Rh2MnTi (space group Pmmm) by r2SCAN => magnetic moment 0.0 μB per atom